Simulation summary

* wurtzite ZnO(0001), fluorinated, bridging F at 5.6 nm⁻², etch step *ZnF + *O + HF(g) + H2O(g) → *ZnF-F + *O-H + H2O(g), where F is shared with Zn and Zn (HF splitting its H-F bond over ZnF and O, with H2O as the proton's relay), site with one O initially coordinated to four Zn (1.94, 2.01, 2.04, 2.05 Å), 1.08 nm² surface cell: HSE06-D3(BJ)//r2SCAN+rVV10 (remark: the polar slab has an unscreened field) computed thin-slab energy gap before the reaction step, taking surface states into account 2.91 eV, position of the slab's highest filled level prior to reaction, with the vacuum level set to zero -7.64 eV, energy of the lowest unoccupied state of the initial slab, referenced to vacuum -4.73 eV, computed electronic gap of the thin product slab (surface states included, no gas-phase products present) 2.95 eV, E_HOMO of the reacted slab (E_vac = 0, any gas product removed) -7.78 eV, lowest unoccupied orbital energy ε_LUMO of the slab relative to E_vac (post-step, any volatile product removed) -4.83 eV
* α-cristobalite SiO2(101) with a single-silanol density of 4.9 nm⁻², reaction O-InMe2* + tBuOH → O-InMe(OtBu)* + CH4 (co-reactant's ligand exchange; following O-H* + InMe3 → O-InMe2* + CH4; the grafted In is bonded to one O and one OH of the surface), cell area 1.63 nm²: HSE06-D3(BJ)//r2SCAN+rVV10 computed E_LUMO − E_HOMO of the thin slab before the step (surface states counted) 5.89 eV, ε_HOMO of the starting slab relative to the vacuum level -7.14 eV, E_LUMO of the slab vs. vacuum (before the step) -1.25 eV, computed thin-slab E_g at the TS including surface states 6.05 eV, computed final-state band gap E_g of the thin slab (with surface states, without any gas-phase product) 5.98 eV, post-reaction HOMO level of the slab relative to E_vac (any gaseous by-product removed) -7.16 eV
* Si(100)-(2×1), with one H on each dimer atom, reaction Si-H* + SiH2Me2 → Si-SiHMe2* + H2 (ligand exchange on a hydrogen-ended surface), 1.18 nm² cell: HSE06-D3(BJ)//r2SCAN+rVV10 (remark: its k-points omit Γ, so the gap may be too wide) computed E_LUMO − E_HOMO of the thin slab before the step (surface states counted) 2.12 eV, ε_HOMO of the starting slab relative to the vacuum level -5.50 eV, E_LUMO of the slab vs. vacuum (before the step) -3.38 eV, computed thin-slab E_g at the TS including surface states 1.57 eV, computed final-state band gap E_g of the thin slab (with surface states, without any gas-phase product) 2.12 eV, post-reaction HOMO level of the slab relative to E_vac (any gaseous by-product removed) -5.21 eV
* β-Si3N4(0001) surface with 6.0 NH2/nm² and 6.0 NH/nm², reaction N-SiH2(NHtBu)* + H → N-SiH2* + tBuNH2 (ligand's removal by a hydrogen atom; following N-H* + SiH2(NHtBu)2 → N-SiH2(NHtBu)* + tBuNH2; the grafted Si is bonded to one NH of the surface), cell area 1.50 nm²: HSE06-D3(BJ)//r2SCAN+rVV10 (remark: the saddle covers only part of the step) computed thin-slab E_g at the TS including surface states 1.16 eV